Computed values

We ran DFT (PBEsol) on Be$_\text{i}$ in polar orthorhombic HfO$_{2}$ in Pca2$_{1}$ (lowest-energy structure on the migration pathway) (remark: not checked against measurements) and found that its lowest principal value of the defect elastic dipole, q = +2, Fermi energy at the valence-band maximum (expansion positive) is -4.0 eV, its elastic dipole P$_{mid}$ (intermediate eigenvalue, positive for outward expansion of the crystal), charge +2, E$_{F}$ = VBM is 5.4 eV and its highest elastic dipole principal value for the defect with charge +2, Fermi level at the top of the valence band (expansion positive) is 13.7 eV. When Ta$_\text{Ge}$ in cristobalite-like GeSe$_{2}$ in I$\bar{4}$2d is calculated with hybrid DFT (HSE06), the nearest-neighbour Ta–Se distance, charge state -2 is 2.45 Å and the displacement of Ta from the lattice site in charge state -2 is 0.41 Å. When the gas-phase ligand exchange SiH3N(CH3)2 + Al(CH3)3 → SiH2(CH3)(N(CH3)2) + AlH(CH3)2 is calculated with ωB97X-D3(BJ), the Si–H interatomic distance for the bond that reacts in the first reactant is 1.49 Å, the Si–H Mayer bond order in the first reactant (reacting bond) is 0.95, the Si Hirshfeld charge (first reactant) is 0.34 e, the internuclear distance of the reacting Al–C bond in the second reactant is 1.96 Å, the Mayer bond order in reactant 2 of the Al–C bond involved in the reaction is 1.05 and the q$_{Hirshfeld}$(Al) in reactant 2 is 0.59 e. When a Ga atom (bonded to 4 O; 3.77 Å from the defect) at an O vacancy (charge 0; the missing O was bonded to 2 In and 1 Ga; nearest metals Ga at 1.7 Å, In at 2.0 Å, In at 2.5 Å, Zn at 2.9 Å and In at 3.0 Å) in melt-quenched amorphous InGaZnO$_{4}$ (quench rate 270 K/ps) is calculated with LAK on r²SCAN geometries (remark: such values missed their lab check; a learned potential made the glass), the C_Q (e²qQ/h) of ⁷¹Ga is 14.9 MHz. When the surface reaction SiH$_{3}$F_ads → SiH$_{2}$F_ads + H_ads on Ti$_{5}$Si$_{3}$(0001), Si/Ti termination is calculated with optB88-vdW//rev-vdW-DF2 (remark: the same calculation in rev-vdW-DF2 missed its lab check; the program warned about an electronic state; the saddle has no imaginary mode on a rigid slab; the barrier may be too low, as DFT didn't follow the whole path; it probably has a faster way to split; the saddle is mainly another motion than the bond's breaking), the activation barrier relative to the adsorbed reactant is 0.52 eV. When Bi_P at the (111) CTB in InP in F$\bar{4}$3m (rotation twin, charge state 0, relative to the same site in the bulk) is calculated with r²SCAN (VASP) (remark: not checked against measurements), the E$_{site}$ at d = 1.3 Å from the fault center (cation-face side, hexagonal layer) is -0.009 eV, the site energy at 2.1 Å from the fault center toward the anion face (cubic stacking) is 0.001 eV, the segregation energy in a cubic-stacked layer 4.7 Å from the fault centre towards the cation face is -0.001 eV and the site energy at 5.6 Å from the fault center toward the anion face (cubic stacking) is 0.000 eV. When the etch step (*O)3Si(CF3) + HF(g) + H2O(g) → (*O)2SiF(CF3) + *OH + H2O(g) (HF breaking the Si-O back bond, with H2O as the proton's relay) on α-cristobalite SiO2(101) with 4.9 single silanols per nm² (1.63 nm² cell) is calculated with r²SCAN+rVV10, the ZPVE correction to ΔE$_{coads}$ of the two molecules in the pre-reaction state is 0.18 eV and the zero-point contribution to ΔE$_{rxn}$ from separated reactants to separated products is 0.10 eV. When the reaction Hf(NMe2)4 → Hf(NMe2)3* + NMe2* (Hf(NMe2)4 = tetrakis(dimethylamido)hafnium) at a full inhibitor layer of methoxytrimethylsilane (bound by SiMe3(OMe) → SiC4H11O* + ½ H2; 2.5 per nm²) on clean (0001) facet of Ru (1.57 nm² supercell, gas pressure 10 Pa) is calculated with transition-state theory on r²SCAN+rVV10 (remark: not checked against measurements; from a constrained structure, not a true saddle; the inhibitors move aside, over an unknown barrier; with estimated vibrations), the log10 of the frequency factor for reaction of the adsorbed molecule in s⁻¹ at 250 °C is 8.6 and the log10 of the forward rate constant from the adsorbed state (s⁻¹) at 250 °C is -1.7.